[r2SCAN meta-GGA] HfSi2 (hafnium disilicide) (Cmcm, No. 63), C49-type, c < a < b, uniaxial tensile stress along [001], other stress components zero (remark: past the first instability in r2SCAN): shortest Si-Si distance (among the unstrained crystal's neighbours, at the highest stress) = 2.7 Å, longest Si-Si distance (among the unstrained crystal's neighbours, at the highest stress) = 2.86 Å, shortest Hf-Si distance (among the unstrained crystal's neighbours, at the highest stress) = 2.75 Å, longest Hf-Si distance (among the unstrained crystal's neighbours, at the highest stress) = 3.00 Å